Calculated properties

an isolated pair of neutral Na and Tl atoms, lowest electronic state found, relative to the separate atoms | scalar-relativistic PBE0 (remark: not checked against measurements) | E_int at R = 0.6 Å 756.2 eV | E_int at R = 0.7 Å 448.2 eV | E_int at R = 0.8 Å 279.8 eV